Simulation summary

Q: What does r²SCAN give for Ir2CoAl2 [I4/mmm]?
A: The density of states N(E) averaged over approximately E_F ± 0.2 eV is 0.615 states/eV per atom, the spin polarization near the Fermi level is -42.51 % and the largest local magnetic moment (spin contribution) is 2.151 Bohr magnetons.

Q: What does HSE06+D3(BJ) give for HgSbAs [P3m1]?
A: The density of states N(E) averaged over approximately E_F ± 0.2 eV is 0.238 states/eV per atom.

Task: estimate the PBEsol+SOC result for Ni₃Mo₂Al [P4/mmm].
Answer: density of states N(E) averaged over approximately E_F ± 0.2 eV 0.830 states/eV per atom

Task: estimate the r2SCAN+rVV10 result for Cr₆InSi [Pm3̄] (under biaxial strain of +1% in the (001) plane).
Answer: density of states N(E) averaged over approximately E_F ± 0.2 eV 0.636 states/eV per atom

Task: estimate the GGA-PBEsol result for Mo₄N₃ [C2/m].
Answer: density of states N(E) averaged over approximately E_F ± 0.2 eV 0.380 states/eV per atom, G_H 155.8 GPa, aggregate Young's modulus Y (VRH) 406.4 GPa, VRH Poisson's ratio 0.304, polycrystalline longitudinal elastic wave velocity v_l 7.636 km s⁻¹ and v_t (polycrystal) 4.049 km s⁻¹

Q: What does GGA-PBEsol give for Ga₂Zr₆SO [Fm3̄m]?
A: The density of states N(E) averaged over approximately E_F ± 0.2 eV is 0.708 states/eV per atom.

Q: What does r²SCAN give for LaCoGe [P4/nmm] (under biaxial strain of -0.75% in the (001) plane) (remark: doubtful: it relaxed to a cell whose proportions differ from the given one's by over 8%)?
A: The density of states N(E) averaged over approximately E_F ± 0.2 eV is 0.676 states/eV per atom, the spin polarization near the Fermi level is -26.54 %, the largest local magnetic moment (spin contribution) is 1.387 Bohr magnetons, the orbital magnetic moment of the most magnetic element is 0.061 Bohr magnetons, the energy relative to the unstrained structure is 1.167 meV atom⁻¹ and the mean in-plane stress (negative in compression) is -0.683 GPa.

Task: estimate the HSE result for BaMgPb [P4/nmm].
Answer: density of states N(E) averaged over approximately E_F ± 0.2 eV 0.087 states/eV per atom, G_H 20.95 GPa, aggregate Young's modulus Y (VRH) 50.91 GPa, c11 63.36 GPa, c12 12.26 GPa and c13 18.29 GPa

Q: What does MN12-L give for SrAlB₂O₆ [R3̄]?
A: The density of states N(E) averaged over approximately E_F ± 0.2 eV is 0.745 states/eV per atom.

Task: estimate the optB88-vdW result for GaSnBi [I4mm] (under biaxial strain of -1% in the (100) plane).
Answer: density of states N(E) averaged over approximately E_F ± 0.2 eV 0.522 states/eV per atom and average electron speed at the Fermi level 10.63 10⁵ m/s

Task: estimate the HSE12s result for HgIn₇ [Fm3̄m].
Answer: density of states N(E) averaged over approximately E_F ± 0.2 eV 0.450 states/eV per atom

Q: What does GGA-PBEsol give for CeSi2 [I41/amd]?
A: The density of states N(E) averaged over approximately E_F ± 0.2 eV is 1.588 states/eV per atom.

Task: estimate the rev-vdW-DF2 result for CuCdGe2As4 [I-4] (+2.4% biaxial strain in the (001) plane) (remark: doubtful: the average over energy may be far from the value at the Fermi level itself, and can even change the other way).
Answer: density of states N(E) averaged over approximately E_F ± 0.2 eV 0.477 states/eV per atom

Task: estimate the HSEsol result for HfCo5 [Cmmm].
Answer: density of states N(E) averaged over approximately E_F ± 0.2 eV 0.360 states/eV per atom, spin polarization near the Fermi level -55.81 % and largest local magnetic moment (spin contribution) 1.878 Bohr magnetons

Task: estimate the GGA-PBEsol result for Fe5Ga [P-3m1].
Answer: density of states N(E) averaged over approximately E_F ± 0.2 eV 0.783 states/eV per atom, spin polarization near the Fermi level -29.44 % and largest local magnetic moment (spin contribution) 2.318 Bohr magnetons

Q: What does BLYP give for Pt3Sn [Pmmn]?
A: The density of states N(E) averaged over approximately E_F ± 0.2 eV is 0.424 states/eV per atom.

Q: What does HSE give for SmSc₂O₄Cl [P4/mmm]?
A: The density of states N(E) averaged over approximately E_F ± 0.2 eV is 0.256 states/eV per atom, the spin polarization near the Fermi level is 100 % and the largest local magnetic moment (spin contribution) is 4.956 Bohr magnetons.

Task: estimate the DFT-LDA result for Cu₅Al₄ [I4/mmm] (uniaxially strained by -3% along [100], zero transverse strain).
Answer: density of states N(E) averaged over approximately E_F ± 0.2 eV 0.312 states/eV per atom

Q: What does GGA-PBEsol give for EuPd₂Si₂ [P4/nmm]?
A: The density of states N(E) averaged over approximately E_F ± 0.2 eV is 1.358 states/eV per atom, the spin polarization near the Fermi level is 67.05 % and the largest local magnetic moment (spin contribution) is 6.655 Bohr magnetons.

Task: estimate the rev-vdW-DF2 result for Ni₄Cu₂InGa [I4/mmm].
Answer: density of states N(E) averaged over approximately E_F ± 0.2 eV 0.328 states/eV per atom

Q: What does rev-vdW-DF2 give for NbV2S5Se [P3m1]?
A: The density of states N(E) averaged over approximately E_F ± 0.2 eV is 0.607 states/eV per atom, the spin polarization near the Fermi level is -1.74 % and the largest local magnetic moment (spin contribution) is 0.609 Bohr magnetons.

Q: What does TPSS give for FeRh4Si2 [R-3m]?
A: The density of states N(E) averaged over approximately E_F ± 0.2 eV is 0.301 states/eV per atom, the spin polarization near the Fermi level is 18.78 % and the largest local magnetic moment (spin contribution) is 3.057 Bohr magnetons.

Q: What does GGA-PBEsol give for WRh₂Ga [I4/mmm]?
A: The density of states N(E) averaged over approximately E_F ± 0.2 eV is 0.746 states/eV per atom and the average electron speed at the Fermi level is 3.202 10⁵ m/s.

Task: estimate the r²SCAN result for Fe₇Co [I4/mmm].
Answer: density of states N(E) averaged over approximately E_F ± 0.2 eV 0.576 states/eV per atom, spin polarization near the Fermi level -56.39 %, G_H 74.45 GPa, aggregate Young's modulus Y (VRH) 196.7 GPa, c11 304.9 GPa and c12 85.67 GPa

Task: estimate the GGA-PBEsol result for RhPt₃ [Pm3̄m].
Answer: density of states N(E) averaged over approximately E_F ± 0.2 eV 1.765 states/eV per atom and average electron speed at the Fermi level 3.561 10⁵ m/s

Q: What does GGA-PBEsol give for AgCo₄Ni₃ [P3m1] (under biaxial strain of -1.5% in the (0001) plane)?
A: The density of states N(E) averaged over approximately E_F ± 0.2 eV is 1.014 states/eV per atom, the spin polarization near the Fermi level is -66.80 %, the largest local magnetic moment (spin contribution) is 1.712 Bohr magnetons, the energy relative to the unstrained structure is 7.788 meV atom⁻¹ and the mean in-plane stress (negative in compression) is -7.708 GPa.

Task: estimate the r²SCAN result for TiNi₄Al₅ [P4/mmm] (under biaxial strain of +2% in the (001) plane).
Answer: density of states N(E) averaged over approximately E_F ± 0.2 eV 0.468 states/eV per atom, energy relative to the unstrained structure 6.781 meV atom⁻¹ and mean in-plane stress (negative in compression) 4.260 GPa

Task: estimate the GGA-PBEsol result for CrRu₃ [Pmmn].
Answer: density of states N(E) averaged over approximately E_F ± 0.2 eV 0.989 states/eV per atom, G_H 180.5 GPa, aggregate Young's modulus Y (VRH) 457.2 GPa, VRH Poisson's ratio 0.267, polycrystalline longitudinal elastic wave velocity v_l 7.035 km s⁻¹ and v_t (polycrystal) 3.967 km s⁻¹

Task: estimate the r²SCAN result for AgZrNO [P4/mmm] (at a pressure of 2.5 GPa).
Answer: density of states N(E) averaged over approximately E_F ± 0.2 eV 0.224 states/eV per atom and average electron speed at the Fermi level 6.205 10⁵ m/s

Q: What does r2SCAN+rVV10 give for ScTaFeGe2 [C2/m] (on the lattice of ScZrFeGe2)?
A: The density of states N(E) averaged over approximately E_F ± 0.2 eV is 0.453 states/eV per atom.

Q: What does DFT-LDA give for LiInGe [F4̄3m] (keeping the LiInSn lattice)?
A: The density of states N(E) averaged over approximately E_F ± 0.2 eV is 0.111 states/eV per atom.

Q: What does vdW-DF3-opt2 give for Zr₄NbN₄ [I4/m]?
A: The density of states N(E) averaged over approximately E_F ± 0.2 eV is 0.355 states/eV per atom.